1. fluorinated m-HfO2(001) (7.6 bridging F nm⁻²) after exchange of 3.8 O nm⁻² for 2 F apiece, lateral cell area of 1.05 nm²: r²SCAN+rVV10 (remark: from a provisional projection; the starting surface has a lower form) mean F-Hf ICOHP for added fluorine bonded to 2 Hf -4.44 eV, mean ICOBI per F–Hf bond, added F with 2 Hf neighbours 0.45